Computed values

α-Al2O3 (R-3c), C on O's site next to Hf on Al's site, charge 0, spin 1/2, about C1 symmetry, nucleus: O with 4 Al at 1.87 to 1.94 Å, 2.83 Å from the atom with the most spin; DD-PBE0 on HSE06 geometries (remark: the sign means little, as η is near 1); quadrupolar coupling constant χ of oxygen-17 2.17 MHz
bare Pt(111), ordered monolayer of the alcohol C18H38O (R-OH → RO* + ½ H2, R = octadecyl), 4.28 molecules per nm², 2 per cell; optB88-vdW on rev-vdW-DF2 geometries (remark: this kind of calculation missed its lab check; such changes were mostly too negative; noisy by about 0.05 eV); ΔWF upon coating -1.04 eV
a-InGaO (In:Ga = 1:2), Ga atom (neighbours O at 1.79, 1.83, 1.84 and 1.89 Å; nearest metal Ga at 2.96 Å), quenched structure 7, no defects; r2SCAN meta-GGA (remark: not checked against measurements; a learned potential made the glass); Ga 1s BE shift (initial state only) vs. mean Ga BE of the defect-free film -0.35 eV
zincblende ZnSe (F-43m), Au_{Zn}, total spin moment of 2 μB in the +1 charge state and 1 μB in the 0 charge state; r2SCAN meta-GGA (remark: this method missed its lab check); (+/0) level relative to the valence band maximum 0.05 eV; (+/0) level's depth below the conduction band minimum 1.83 eV
Zn2SnO4 (P4122) with Ti on 12.5% of the Zn sites (3.1×10²¹ cm⁻³), periodic array of neutral dopants, site beside 6 O, at the undoped r2SCAN lattice, no spin-orbit coupling; r2SCAN meta-GGA (remark: not checked against measurements; the valence band edge is ill-defined); energy shift on doping of the lowest component of the split valence band maximum in the minority-spin channel -0.142 eV; spectral weight of the lowest VBM-derived level (minority spin) 47 %; shift of the second-lowest minority-spin VBM-derived level upon doping 0.047 eV; spectral weight of the second-lowest-energy component of the split valence band maximum in the minority-spin channel 26 %
freestanding Hf0.5Zr0.5O2 membrane with (-111) faces and 6 cation layers, derived from the monoclinic P21/c polymorph, Zn-doped on Hf sites, 1 Zn and 1 O vacancy per 44 Å² cell, Hf and Zr alternating by plane, bare, dopants in the outermost cation layer; PBEsol on r2SCAN+rVV10 geometries (remark: the same calculation in r2SCAN+rVV10 missed its lab check); segregation energy relative to the film centre, negative if favourable -1.736 eV per Zn
N vacancy near the Si3N4/polar-GaN interfaces, 5.1 Å deep in a-Si3N4 on Ga-face GaN (0001), interface 1; HSE06 hybrid DFT (remark: one site in one model; includes a wider rearrangement of the stack; this method missed its lab check); E(+1/0) − E_V, with E_V of GaN 2.46 eV
amorphous As2Se3, one CO2 molecule; transition-state theory on r2SCAN+rVV10 (remark: not checked against measurements; a learned potential made the glass; uncertain by an order of magnitude or more; a real film may be far more permeable; in some cells a lower path may be missing, or the top is approximate, as no saddle converged); log₁₀[P/(mol m⁻¹ s⁻¹ Pa⁻¹)] for the dilute gas at 25 °C, 5-cell median -31.3; log₁₀[P/(mol m⁻¹ s⁻¹ Pa⁻¹)] for the dilute gas at 200 °C, 5-cell median -25.5; log₁₀[P/(mol m⁻¹ s⁻¹ Pa⁻¹)] for the dilute gas at 400 °C, 5-cell median -22.4